{"compound": "a-Si3N4 with 4.3 NH2/nm² and 4.3 NH/nm²", "system": "reaction [C4H10O3Si]H* + RuO4 → [C4H10O3Si]ORuO2(OH)* at a full inhibitor layer of butyltrihydroxysilane (bound by Si(nBu)(OH)3 + NH2* → SiC4H11O3* + NH3; 3.4 per nm²), less one molecule per cell,, A = 1.16 nm² per cell", "method": "HSE06-D3(BJ)//r2SCAN+rVV10", "remark": "not checked against measurements; its edge-sharing tetrahedra may be unusually reactive; one patch of a glass that a learned potential made; the reference layer relaxed to a lower form; the slab has a lower form", "TS energy relative to separated reactants [eV]": 0.45, "energy barrier with respect to the adsorbed state [eV]": 1.27, "ΔE_rxn (separated reactants → adsorbed products) [eV]": -1.82}